| Formula | Case | Functional | Remark | Result |
|---|---|---|---|---|
| free-standing (101) slab of polar orthorhombic (Pca21) HfO₂ with 12 cation layers | polar axis c, 1×2 cell, with 1 × (O²⁻ added on the positive face and O²⁻ taken off on the negative face) per 73 Å² cell | r²SCAN+rVV10 | not checked against measurements | E_surf (mean of both faces) 2.17 J m-2; total energy relative to the bulk m-phase (P21/c) 456.0 meV per cation; total energy of the corresponding bulk phase relative to the bulk m-phase (P21/c) 44.8 meV per cation; ΔE per added surface charge pair vs. the bare slab (ΔE < 0 is favorable) -3.147 eV; vacuum level step across the film (positive-polarization side minus negative-polarization side) 0.82 eV; IE shift vs. bare film (from bulk Ev, avg. of both faces) 0.10 eV |
| a free-standing (001) film of 6 cation layers cut from monoclinic (P21/c) Hf0.5Zr0.5O2 | Hf and Zr in alternate planes, with 2 NH3 taken up on each face per 27 Å² cell | one-shot HSE06 on r²SCAN+rVV10 orbitals and geometries | not checked against measurements | E_surf (mean of both faces, relative to the crystal and free NH3 at 0 K) 0.50 J m-2; energy with respect to the bulk monoclinic (P21/c) phase and isolated NH₃ at 0 K 139.6 meV per cation; total energy of the corresponding bulk phase relative to the bulk m-phase (P21/c) 0.1 meV per cation; binding energy per adsorbed NH₃ relative to the pristine film (negative for favorable binding) -0.863 eV |
| T-phase (P42/nmc) ZrO₂ (001) film with 4 layers of metal ions and vacuum on both sides | indexed on a 3.6 × 3.6 × 5.2 Å cell, bare | LDA on r²SCAN+rVV10 geometries | not checked against measurements | E_surf (mean of both faces) 1.65 J m-2; total energy relative to the bulk m-phase (P21/c) 718.0 meV per cation; total energy of the corresponding bulk phase relative to the bulk m-phase (P21/c) 54.7 meV per cation; absolute vacuum-level difference between the two surfaces 0.00 eV |